Simulation summary

1. a-In–Ga–Zn–O with cation ratio In:Ga:Zn = 10:1:1, H atom (of a hydroxyl; nearest O at 0.970 and 2.33 Å; its O has Ga at 2.00 Å (which has 6 O), In at 2.17 Å (4 O)) at interstitial H (charge -1; as a hydroxyl; nearest metals In at 2.6 Å, Ga at 2.6 Å, Ga at 2.8 Å, In at 2.8 Å and In at 3.1 Å): LAK on r2SCAN geometries (remark: such values missed their lab check, which had only other elements; a learned potential made the glass; it may ionize in a larger cell; metals trap two of the electrons, and in HSE06 such forms are almost never as stable as charge +1; includes a lasting rearrangement of the glass) NQCC C_Q for ²H 0.288 MHz, quadrupolar asymmetry 0.06